DFT results

gaseous HfCl3(NSi2H6) (name: trichloro(disilylamido)hafnium) was studied in PBE0-D3(BJ)//ωB97X-D3(BJ) (remark: not checked against measurements), where its IE_v equals 9.97 eV, its adiabatic ionisation energy equals 9.36 eV, its vertical EA equals 0.29 eV, its EA_adiab equals 0.95 eV and its vertical detachment energy of the anion equals 2.26 eV. Within ωB97M-V//PBE0-D3(BJ), the gas-phase reaction Ti(iPr)Cl3 → TiCl3 + iPr (remark: unsure, as CCSD(T) disagrees) is found to have a bond dissociation enthalpy, ΔH_298 of 183.9 kJ mol⁻¹, a reaction Gibbs energy, ΔrG, at T = 298 K and p = 1 bar of 130 kJ mol⁻¹, a reaction Gibbs energy, ΔrG, at T = 500 K and p = 1 bar of 93 kJ mol⁻¹ and a reaction Gibbs energy, ΔrG, at T = 700 K and p = 1 bar of 57 kJ mol⁻¹. Within DFT (r2SCAN), a Zn atom (neighbours O at 1.93, 1.99, 2.02 and 2.14 Å; nearest metal Zn at 2.71 Å; 3.87 Å from the defect) at an O vacancy holding one H (charge 0; as H on metal; the missing O was bonded to 2 In and 1 Ga; nearest metals Ga at 1.7 Å, In at 2.6 Å, Ga at 2.9 Å, Zn at 3.2 Å and Ga at 3.5 Å) in low-density a-InGaZnO4 (ρ = 5.53 g/cm³) (remark: a learned potential made the glass; it may ionize in a larger cell; this form is never the stable one in HSE06) is found to have a spin-up minus spin-down s-electron count in the atomic PAW sphere of 0.005 electrons, a p spin population ρp inside the atom's PAW sphere of 0.001 electrons and a local d spin magnetization in the PAW sphere of 0.003 electrons. Within r2SCAN on r2SCAN+rVV10 geometries, the reaction Si-OH + HCl → Si-Cl + H2O of one molecule with one Si-OH bond in amorphous SiO2 with one OH group to six Si (modelled as Si36O75H6) (at one 1.62 Å bond picked as typical, with the attacked Si bonded to 4 O, and the leaving O to 1 H and 1 Si at an angle of 122° to the bond) (remark: not checked against measurements; the glass is a bond-switching model) is found to have an initial-state energy (molecule next to the bond) referenced to the free gas and the bare glass of -0.13 eV. Within PBE0-D3(BJ)//ωB97X-D3(BJ), the gas-phase dissociative electron attachment e⁻ + Mo(MeCp) → Mo + MeCp⁻ (remark: not checked against measurements) is found to have a 0 K thermochemical limit for the reaction of 0.53 eV. the 4-cation-layer α-Ga2O3(0001) slab (corundum, R-3c) in vacuum (Miller indices referred to a 5.0 × 5.0 × 13.4 Å cell, clean surface) was studied in r2SCAN+rVV10 (remark: not checked against measurements), where its layer-resolved ECoN averaged over both slab faces, cation layer 1 from the surface equals 4.3 and its layer-resolved ECoN averaged over both slab faces, cation layer 2 from the surface equals 5.9. Within r2SCAN+rVV10, the reaction Ge2H6(g) → GeH3* + GeH3* (dissociative adsorption) at the two atoms of one dimer (bare Si and bare Si) on otherwise H-covered Si0.5Ge0.5(001)-2×1 (2.46 nm² cell) (remark: one random arrangement of the alloy) is found to have a TS bond distance Ge-Si, shorter of the two bonds formed in the reaction of 2.78 angstrom, a TS bond distance Ge-Si, longer of the two bonds formed in the reaction of 3.35 angstrom, a transition-state interatomic distance of the Ge–Ge bond broken in the reaction of 2.62 angstrom and a lower bound on ν_imag at the transition state of 117 cm⁻¹. Within r2SCAN with HSE06 band edges, phosphorus at the calcium position in α-CaF2 is found to have a ZPL position for hole capture by a center of charge 0 of 5.56 eV, a lattice reorganization energy λ (h⁺ capture, initial q = 0) of 2.62 eV, an average phonon energy for hole capture in charge state 0 of 35 meV, a lower-bound Huang-Rhys factor for capture of a hole by the defect with charge 0 of 74.8, a classical barrier ΔEb for non-radiative hole capture in the 0 charge state of 0.83 eV and an emission FWHM at 300 K for hole capture in charge state 0 of 0.93 eV. Within DFT (PBEsol), off-center N on Si's site in CaSi2 (R-3m) (the 6c Si site whose nearest neighbor is Si at 2.43 Å) (remark: not checked against measurements; a host atom left its site as it relaxed) is found to have a formation energy relative to the most stable N site in the extreme Ca-rich limit, where a native defect has zero formation energy of 1.49 eV, a formation energy relative to the most stable N site in the extreme Si-rich limit, where a native defect has zero formation energy of 2.89 eV and a formation energy relative to the most stable N site, at the midpoint of the chemical potential range of 2.19 eV. Cu solute at the (20-21)[1-210] symmetrical tilt grain boundary in hcp Ru (Ru-site substitution, d = 2.4 Å from the GB plane, GB area per solute 0.72 nm²) was studied in DFT (r2SCAN) (remark: this method missed its lab check), where its E_seg vs. substitutional solute in bulk Ru (E_seg < 0: segregation favored) equals -0.09 eV. the aqueous oxidation of the Si-H bond of Si(GeH3)2(SiH3)-H (a cluster model of SiGe) by H2O2 (3 further explicit waters, etchant at 1 mol/L, multistep oxidation) was studied in r2SCAN-D4/SMD//B3LYP-D4 (remark: this method missed its lab check), where its ΔG(separated reactants → reactant complex) at 25 °C equals 30.8 kJ mol⁻¹, its ΔGIM relative to the sum of the isolated reactants (adduct intermediate, T = 25 °C) equals 88.9 kJ mol⁻¹, its free energy of the second transition state (formation of the H-O bond with cleavage of the Si-H and O-O bonds) with respect to the isolated reactants at 25 °C equals 99.8 kJ mol⁻¹ and its Gibbs free energy of the product complex relative to the separated reactants at 25 °C equals -383.6 kJ mol⁻¹. Within PBEsol ΔSCF on r2SCAN+rVV10 geometries, a surface C atom (bonded to 3 H, and to C of the adsorbate; 1.1 Å above the adsorbate-free surface's top heavy atom) beside reacted HCOOH (turned into C2H5O2 (with CH3 from the slab, on Si)) on amorphous SiO2 with 4.1 Si-CH3 per nm² (coverage 0.69 per nm²) (remark: its lab check passed, but had no case like this; one small patch, and a learned potential made the glass; other products may be lower) is found to have a C 1s binding energy (referenced to the vacuum level of the adsorbate-free surface, calibrated to one measured line) of 290.30 eV.